At the r²SCAN+SOC level, the neutral Sc_i defect in hexagonal Sc2ZrS3 (P63/mmc, no. 194) (36-atom supercell, referenced to the pure elements) (remark: doubtful: it includes the strain energy of another functional's geometry) shows an E_f of 3.98 eV.

According to DFT (r2SCAN), Pb substituting for Ge (site 1 of 3) in La2Cu3GaGe4 (P-4m2) (1 in 16) has a substitutional energy of 0.92 eV.

At the optB88-vdW level, a neutral Te vacancy (site 2 of 2) in Y8PtGe3Te4 (R-3m) (32-atom cell, from the pure elements) (remark: doubtful: it includes the strain energy of another functional's geometry) shows an E_f of 4.03 eV.

According to r²SCAN+SOC, the Cd_Mg defect in tetragonal MgLa2Ir3Ge4 (P-4m2, no. 115) (1 of 4 replaced) has a density of states within about 0.4 eV of the Fermi energy of 0.541 states/eV per atom.

At the DFT (PBEsol) level, a neutral Te vacancy (next to 1 Ca, 3 Pb and 2 Sn) in CaPb2SnTe4 (P2/m) (32-atom cell, from the pure elements) shows an E_f of 2.24 eV.

According to PET-OMat-S (machine-learned potential), VWPd (P4/nmm) has a bulk modulus B of 190 GPa.

According to hybrid DFT (HSE06), the (001) surface of LaZnGa3 (P21/m) (22.8 Å film) (remark: doubtful: it includes the strain energy of another functional's geometry) has a surface energy per unit area of 0.94 J m⁻².

According to optB88-vdW, the (010) monoclinic TaMoN surface (Cm, no. 8) (thickness t = 7.3 Å) has a density of states within about 0.2 eV of the Fermi energy of 0.623 states/eV per atom.